| compound | space group | method | result | experiment |
|---|---|---|---|---|
| Y4HfN4 | #87 | DFT (r2SCAN) | mass density 6.93 g cm⁻³; E_hull (compound itself excluded from the hull) 82 meV/atom; E_coh 6.35 eV per atom; D(EF) 0.41 per eV per atom | - |
| GaAlTe3 | #9 | DFT (r2SCAN) | mass density 4.93 g cm⁻³; E_hull (compound itself excluded from the hull) 7 meV/atom; E_coh 3.12 eV per atom | - |
| TlTa3O9 | P21/m | DFT (r2SCAN) | mass density 8.97 g cm⁻³; E_hull (compound itself excluded from the hull) 25 meV/atom; E_coh 6.60 eV per atom | - |
| CaCdO2 | #123 | DFT (r2SCAN) | mass density 5.74 g cm⁻³; E_hull (compound itself excluded from the hull) 2 meV/atom; E_coh 4.46 eV per atom | - |
| Ba12Ga3O4 | #204 | r²SCAN+rVV10 | mass density 5.03 g cm⁻³; E_hull (compound itself excluded from the hull) 23 meV/atom; E_coh 3.83 eV per atom; D(EF) 0.44 per eV per atom | - |
| Mg2ZnO3 | #36 | DFT (r2SCAN) | mass density 3.80 g cm⁻³; E_hull (compound itself excluded from the hull) 72 meV/atom; E_coh 4.69 eV per atom | - |
| Ba5AlI4 | #87 | DFT (r2SCAN) | mass density 4.53 g cm⁻³; E_hull (compound itself excluded from the hull) 4 meV/atom; E_coh 3.21 eV per atom; D(EF) 0.34 per eV per atom | - |
| niobium phosphide | #109 | DFT (r2SCAN) | mass density 6.44 g cm⁻³; E_hull (compound itself excluded from the hull) -167 meV/atom; E_coh 6.01 eV per atom; D(EF) 0.05 per eV per atom | density = 6.5 g/cm³ (tetragonal, 298 K) |